r2SCAN run on TiRhCo4 (space group F-43m), Mg_Ti defect, 1/4 substitution (remark: doubtful) finished: D(E) averaged from about 0.4 eV below to about 0.4 eV above E_F = 0.888 states/eV per atom, electron spin polarization in an energy window around E_F = -59.11 %, total spin magnetic moment of the cell = 28.21 μ_B, maximum local spin moment = 1.912 μ_B
HSE06 run on Ba2Au4Sn3Sb (space group C222) finished: D(E) averaged from about 0.4 eV below to about 0.4 eV above E_F = 0.388 states/eV per atom
PBEsol run on BaYAs (space group I4/mmm) finished: D(E) averaged from about 0.4 eV below to about 0.4 eV above E_F = 0.999 states/eV per atom
optPBE-vdW run on Sc3PdCu8 (space group P3m1), neutral V_Sc defect (next to 12 Cu, 1 Pd and 3 Sc), 36-atom supercell finished: D(E) averaged from about 0.4 eV below to about 0.4 eV above E_F = 0.628 states/eV per atom